Computed values

We ran DD-r2SCANH on NaHCl<sub>2</sub> in Pnnm and found that its calculated E<sub>g</sub> is 9.19 eV.
When fluorite CdF<sub>2</sub> in Fm-3m ([111] axis strained uniaxially by -1.5%) is calculated with PET-MAD-S 1.6 (machine-learned potential), the E<sub>strain</sub> is 0.701 meV atom⁻¹ and the uniaxial stress (+ tensile, − compressive) is -1.167 GPa.
When B5N4P in I-4m2 is calculated with GFN1-xTB (tight binding), the mean atomic volume is 7.0 Å^3/atom.
When rock-salt PbTe in Fm-3m (+2.25% uniaxial strain along [110], other dimensions held) is calculated with DFT (PBEsol), the lowest zone-centre optic mode frequency (negative when imaginary) is 20.98 cm-1.
When GaAlS<sub>2</sub> in P-6m2 is calculated with rVV10, the formation energy per atom is -0.88 eV atom⁻¹.
When ZrTaSi<sub>2</sub> in P2<sub>1</sub>/m is calculated with PET-OMat-S (machine-learned potential), the Hill shear modulus is 98.98 GPa, the VRH Young's modulus is 248.0 GPa, the polycrystalline Poisson's ratio ν (Hill average) is 0.253, the polycrystalline longitudinal sound velocity is 6.009 km s⁻¹, the speed of sound (shear waves, polycrystal) is 3.456 km s⁻¹ and the elastic-constant Debye temperature T<sub>D</sub> is 449.3 K.
When Ti<sub>6</sub>Al<sub>3</sub>C<sub>2</sub>N in Cm ((010)-plane biaxial strain: +2.4%) is calculated with DFT (PBEsol), the DOS near E<sub>F</sub> (about ±0.4 eV) is 0.468 states/eV per atom, the E<sub>strain</sub> is 15.39 meV atom⁻¹ and the average in-plane stress (σ<sub>xx</sub> + σ<sub>yy</sub>)/2 (tensile > 0) is 7.391 GPa.
We ran DFT (PBEsol) on 1T-MnSe<sub>2</sub> and found that its magnetic moment per atom is 0.98 Bohr magnetons per atom. Experimentally, MnSe2 (P-3m1) has a saturation moment per atom of 1.3 μB (monolayer, film, approximate, MBE-grown on GaSe-seeded GaAs).